DFT results

- Cs₃FO₄S in P4̄3m, Hᵢ⁰ defect, 36-site supercell, all Δμ = 0 relative to the elemental phases: BLYP (remark: doubtful: it includes the strain energy of another functional's geometry) formation enthalpy 2.8 eV
- full-Heusler Fe₂SiZr, Fe_Si⁰ defect, 32-site supercell, all Δμ = 0 relative to the elemental phases: r²SCAN formation enthalpy 2.4 eV
- La2RhNi3Si4 in P-4m2, neutral Si vacancy (site 1 of 3), 30-atom cell, from the pure elements: r²SCAN formation enthalpy 2.3 eV
- MgP₂Pd₅Y in P4/mmm, V_Mg⁰ defect, 36-site supercell, all Δμ = 0 relative to the elemental phases: r²SCAN formation enthalpy 2.9 eV
- Sr2Pt3AgSn4 in P-4m2, neutral Sr vacancy, 30-atom cell, from the pure elements: r²SCAN formation enthalpy 3.7 eV
- hexagonal perovskite Ba₃LaO₉Ru₂, Ru_Ba⁰ defect (9-fold site), 30-site supercell, all Δμ = 0 relative to the elemental phases: r²SCAN formation enthalpy 8.3 eV
- BaGa₄O₈Sr in P3̄1m, Baᵢ⁰ defect, 42-site supercell, all Δμ = 0 relative to the elemental phases: GGA-PBEsol formation enthalpy 2.1 eV
- Au₂Ca in Imma, Auᵢ⁰ defect, supercell of 24 atoms, under calcium-rich conditions: HSE (remark: doubtful: it includes the strain energy of another functional's geometry) formation enthalpy 1.8 eV
- Nb₃Ta₄W in P4/mmm, V_W⁰ defect, 32-site supercell, all Δμ = 0 relative to the elemental phases: OFR2 (remark: doubtful: it includes the strain energy of another functional's geometry) formation enthalpy 3.0 eV
- Ag₄CuIn in Cm, Cu_Ag⁰ defect (next to 8 Ag and 4 In), 36-site supercell, all Δμ = 0 relative to the elemental phases: SevenNet-l3i5 (machine-learned potential) formation enthalpy 0.2 eV
- MoP₂V in P3̄m1, Vac_V⁰ defect, 36-site supercell, all Δμ = 0 relative to the elemental phases: PET-OMAD-S (machine-learned potential) formation enthalpy 2.6 eV
- CuPdSc₂ in Fm3̄m, Oᵢ⁰ defect, 32-site supercell, all Δμ = 0 relative to the elemental phases: MACE-MPA-0 (machine-learned potential) formation enthalpy -3.9 eV
- Au₁₄CuGe in Amm2, Ge_Au⁰ defect (site 4 of 7), 32-site supercell, all Δμ = 0 relative to the elemental phases: rev-vdW-DF2 (remark: doubtful: it includes the strain energy of another functional's geometry) formation enthalpy 0.1 eV
- Ti7CuAl6 in P2/m, neutral O interstitial, 28-atom cell, from the pure elements: GGA-PBEsol formation enthalpy -3.7 eV
- Nb₂Pd₉Zn in P4/mmm, Oᵢ⁰ defect, 24-site supercell, all Δμ = 0 relative to the elemental phases: optPBE-vdW (remark: doubtful: it includes the strain energy of another functional's geometry) formation enthalpy -0.4 eV
- ordered Mg₀.₇₅Zn₀.₂₅Ga in P1̄, V_Zn⁰ defect, 32-site supercell, all Δμ = 0 relative to the elemental phases: r²SCAN+D4 formation enthalpy 0.3 eV
- As₄Cu₃La₂Pd in P4̄m2, Cu_La⁰ defect, 30-site supercell, all Δμ = 0 relative to the elemental phases: HSE (remark: doubtful: it includes the strain energy of another functional's geometry) formation enthalpy 5.0 eV
- ordered NbW₀.₅Mo₀.₅ in P4/mmm, W_Mo⁰ defect, 32-site supercell, all Δμ = 0 relative to the elemental phases: GGA-PBEsol formation enthalpy 0.2 eV
- Ni₇Zn in Fm3̄m, Zn_Ni⁰ defect (next to 10 Ni and 2 Zn), supercell of 32 atoms, under nickel-rich conditions: GGA-PBEsol formation enthalpy 0.2 eV
- F₆KPdRb₂ in I4/m, V_F⁰ defect (2-fold site), 30-site supercell, all Δμ = 0 relative to the elemental phases: PET-MAD-S 1.6 (machine-learned potential) formation enthalpy 2.9 eV
- BCa₂Ir in R3m, V_Ca⁰ defect (site 2 of 2), 28-site supercell, all Δμ = 0 relative to the elemental phases: PET-MAD-S 1.6 (machine-learned potential) formation enthalpy 1.7 eV
- As₄In₇PSb₂ in P1, Asᵢ⁰ defect, 28-site supercell, all Δμ = 0 relative to the elemental phases: mBEEF (remark: doubtful: it includes the strain energy of another functional's geometry) formation enthalpy 2.9 eV
- AsNb₂P₂Ta in Imm2, Asᵢ⁰ defect, 48-site supercell, all Δμ = 0 relative to the elemental phases: SevenNet-0+D3(BJ) (machine-learned potential) formation enthalpy 2.3 eV
- AlIr₂Zn in P4/mmm, V_Ir⁰ defect, 32-site supercell, all Δμ = 0 relative to the elemental phases: PET-MAD-S 1.6 (machine-learned potential) formation enthalpy 1.4 eV
- AlAs₃In₃P in Pm, Alᵢ⁰ defect, 32-site supercell, all Δμ = 0 relative to the elemental phases: r²SCAN+D3(BJ) formation enthalpy 3.4 eV
- ordered Mg₀.₆₂₅Zn₀.₃₇₅O in Pm, V_O⁰ defect (site 2 of 8), 32-site supercell, all Δμ = 0 relative to the elemental phases: r²SCAN formation enthalpy 5.8 eV
- Mg₄Sr₃Y in P4/mmm, Mg_Sr⁰ defect (next to 8 Mg, 5 Sr and 1 Y), 32-site supercell, all Δμ = 0 relative to the elemental phases: SCAN+rVV10 (remark: doubtful: it includes the strain energy of another functional's geometry) formation enthalpy 0.5 eV
- Mo₂NbS₁₀W₂, V_S⁰ defect (next to 2 Mo and 1 W) in a sheet, 30-site supercell, all Δμ = 0 relative to the elemental phases: GGA-PBEsol formation enthalpy 3.0 eV
- CuPt₂Zn in R3̄m, V_Pt⁰ defect, 36-site supercell, all Δμ = 0 relative to the elemental phases: r²SCAN+SOC (remark: doubtful: it includes the strain energy of another functional's geometry) formation enthalpy 1.5 eV
- SiO2 in P1, neutral O vacancy (site 2 of 8), 24-atom cell, O-rich: GGA-PBEsol formation enthalpy 5.6 eV
- CoNiPtSi₆ in P3m1, V_Pt⁰ defect, 36-site supercell, all Δμ = 0 relative to the elemental phases: DFT-LDA (remark: doubtful: it includes the strain energy of another functional's geometry) formation enthalpy 3.3 eV
- Mo₂Se₄Te₂Zr, V_Te⁰ defect (next to 1 Mo and 2 Zr) in a sheet, 27-site supercell, all Δμ = 0 relative to the elemental phases: GGA-PBEsol formation enthalpy 1.7 eV